Calculated properties

At the r2SCAN+rVV10 level, the reaction O-H* + Ti(C5Me5)(OMe)3 → O-Ti(C5Me5)(OMe)2* + MeOH (first ligand exchange) on low-cristobalite SiO2(101) carrying 4.9 single (Q³) SiOH groups per 100 Å² (slab area 1.63 nm² per cell) (remark: not checked against measurements) shows an adsorption energy before reaction (negative if bound) of -1.32 eV, a reaction energy (from the separated reactants to the separated products) of -1.07 eV, a reaction energy (from the separated reactants to the separated products, at the best site found) of -1.20 eV, a reaction energy (from the separated reactants to the adsorbed products, before desorption) of -1.66 eV and a desorption energy of the gaseous product of 0.59 eV.